Calculated properties

At the MACE-MPA-0 (machine-learned potential) level, a (001)-oriented surface of cubic NaO3Cl (t_film = 9.9 Å) shows an E_surf of 0.22 J m-2.
According to BLYP, a neutral missing N atom (site 1 of 7) in Ga3Al5N7As (space group Cm) (32-atom cell, chemical potentials of the pure elements) (remark: doubtful: it includes the strain energy of another functional's geometry) has an energy of formation of 5.02 eV.
According to r²SCAN+D3(BJ), RhSb3S8 (space group R-3m) has a formation enthalpy of -0.36 eV atom⁻¹.
According to r²SCAN, the neutral S self-interstitial in TiSn3S7Se (space group R3m) (supercell of 24 atoms) has a maximum host-atom displacement Δr_max of 1.047 Å.
At the HSE level, a (110)-oriented surface of Co3Zn (space group P4/mmm) (t_film = 3.6 Å) (remark: doubtful: it includes the strain energy of another functional's geometry) shows an E_surf of 1.48 J m-2.
At the GGA-PBEsol level, Ta incorporated on the Zr sublattice (12-fold site) in Zr6SiSb2 (space group P31m) (1-in-18 replacement) shows a DOS within ~0.4 eV of EF of 0.720 states/eV per atom.
According to r²SCAN+D3(BJ), a 2D sheet of Hf2Ti2SnS10 (space group C2/m) (number of layers: 1) has an electron affinity χ of 5.68 eV.
At the rigid-ion Morse (force field) level, Zn3NiO4 (space group Cmmm) (remark: not the ground state) shows an average volume per atom of 9.1 Å³ per atom.
According to SevenNet-l3i5 (machine-learned potential), Sr2TiO3F2 (space group P4/nmm) has a minimum optical phonon frequency ω_min at the Γ point (imaginary modes negative) of 44.42 1/cm.
At the LDA level, Hg incorporated on the Al sublattice in CrAlF6 (space group P-31c) (1-in-6 replacement) shows a total spin magnetic moment of the cell of 17 Bohr magnetons and a largest local magnetic moment (spin contribution) of 2.804 Bohr magnetons.
At the HSE level, ZrAuZn2 (space group Fm-3m) (remark: doubtful: it includes the strain energy of another functional's geometry) shows a formation enthalpy of -0.31 eV atom⁻¹.
According to GGA-PBEsol, a neutral Ar interstitial defect in RbHgBiBr6 (space group P312) (supercell of 27 atoms) has a maximum host-atom displacement Δr_max of 0.953 Å.
According to HSE, a thin film exposing the (110) face of Zr4NS (~8 Å thick ({100} of the parent tetragonal lattice), outermost S replaced by Se) has an electron work function of 2.98 eV.
At the r²SCAN level, a (100)-oriented surface of CaCoSi (space group P4/nmm) (t_film = 17.4 Å) shows a DOS within ~0.2 eV of EF of 0.664 states/eV per atom.
At the HSE level, Pb substituting for Zr in ZrTe (space group P-6m2) (1 in 18) shows a DOS within ~0.4 eV of EF of 0.221 states/eV per atom.
According to TM, a neutral missing Sc atom (site 1 of 2) in Sc2H2ClBr3 (space group P3m1) (supercell of 32 atoms) (remark: doubtful) has a computed maximum bandgap in the neighbourhood of the Fermi energy of 1.049 eV.